Computed values

Compound	Case	Functional	Remark	Initial-state component of the Zr 3d XPS chemical shift, referenced to zirconium substituting for aluminum in the +1 charge state [eV]
alpha-Al2O3	Ge atom occupying an Al lattice site neighboring a Zr atom occupying an Al lattice site (Ge(Al)–Zr(Al)), charge -2, atom: Zr with 6 O at 2.00 to 2.24 Å, part of the defect	r2SCAN ΔSCF	such values missed their lab check, which had only other elements	-2.69